| compound | symmetry | system | theory | remark | result | observed |
|---|---|---|---|---|---|---|
| antiperovskite tetramanganese nitride | - | - | MS1 | - | magnetic moment 2.8 μB per atom | saturation moment per atom 0.2 μB |
| SnCd$_{9}$Se$_{8}$ | R3m, no. 160 | long dopant–dopant distance | HSE06 hybrid DFT | doubtful: it includes the strain energy of another functional's geometry | pair association energy (negative favors association) -0.389 eV | - |